Computed values

conversion of AlF* + H* to Al* + HF* over the rhodium (211) surface by rev-vdW-DF2 (remark: this method missed its lab check) → E$_{TS}$ − E$_{IS}$, with the reactants adsorbed separately as the initial state 1.88 eV
ring fragment cyclo[CH$_2$CH$_2$CH$_2$CH$_2$CH$_2$] adsorbed on the Si-terminated NiSi$_2$(111) facet by detailed balance with unit sticking on rev-vdW-DF2 (remark: this method missed its lab check on binding energies) → log10(k$_{des}$/s⁻¹) at 200 °C 12.0, log10(k$_{des}$/s⁻¹) at 300 °C 12.6, log10(k$_{des}$/s⁻¹) at 400 °C 13.0
initial complex formed between PtCl2(CO)2 and H2O in the gas phase before the oxidative-addition step that yields PtH(OH)Cl2(CO)2, spin multiplicity 1 by PW6B95-D3(BJ)//ωB97X-D3(BJ) (remark: not checked against measurements) → ΔH_298 with respect to the isolated reactants -19.4 kJ/mol
isolated system of one neutral hydrogen atom and one neutral hafnium atom, lowest electronic state found, relative to the separated-atom limit by scalar-relativistic CCSD(T) (remark: not checked against measurements) → V(r = 0.3 Å) 486.8 eV, V(r = 0.35 Å) 332.3 eV, V(r = 0.4 Å) 235.2 eV